Calculated properties

Calculations on rhombohedral In2MgSe4 (space group R-3m) with LDA yield a volume per atom of 26.1 Å³/atom.

With GGA-PBEsol, we obtain for tetragonal Sr2GeO4 (space group I4/mmm) (+0.5% biaxial strain parallel to (001)) a volume per atom of 13.0 Å³/atom.